Simulation summary

PET-OMAD-S (machine-learned potential) gives Al1 As1 Ga1 Sb1 (space group R3m) (remark: without LO-TO splitting) a highest zone-center phonon frequency of 350 cm-1.
MACE-MPA-0 (machine-learned potential) predicts that C1 Mn2 (space group P-3m1) (remark: without LO-TO splitting) has a highest zone-center phonon frequency of 540 cm-1.